DFT results

[HSE06] C dangling-bond center (C occupying an outermost-layer Si site, three back bonds to C) near the interface in model 4 of SiO2 on the (0001) and (000-1) faces of 4H-SiC, 0.9 Å into the 4H-SiC from interface 1, the Si face, (0001), of 4H-SiC against SiO2, total charge 0, reaction: C-H + NH3 → C-NH2 + H2 (remark: one path at one site in one model; the bonds that change differ from those named; not checked against measurements): energy of the initial state relative to the neutral passivated site alone and NH3 in the gas = 0.57 eV, energy of the transition state relative to the neutral passivated site alone and NH3 in the gas = 4.47 eV, energy of the final state relative to the neutral passivated site alone and NH3 in the gas = 1.53 eV